DFT results

Q: What does PBEsol give for Na$_{5}$LiO$_{6}$ [#155] (remark: doubtful: the cell and its end members may not have kept one structure)?
A: The excess enthalpy over a mechanical mixture of P-6m2 LiO and P-6m2 NaO is 67.19 meV atom⁻¹.